NbTe2(20-1) on MoO3(100) / r2SCAN+rVV10 (remark: this method failed a lab check: work of separation) / work of separation 0.26 J/m2
GaN–amorphous Ta0.8Ca0.2O2.2 interface / r2SCAN with hybrid band edges (remark: a learned potential made the glass; this method failed a lab check: barrier for electrons) / conduction band step from the semiconductor to the insulator 1.271 eV
ScIn3/AlAs(110) / DFT (r2SCAN) / specific interface energy γ_i 0.55 J/m2
Sr3Sn2O7(100)/ZnSe(100) stack / r2SCAN+rVV10 with HSE06 band edges / valence band step from the substrate to the film -1.84 eV / conduction band step from the substrate to the film -0.05 eV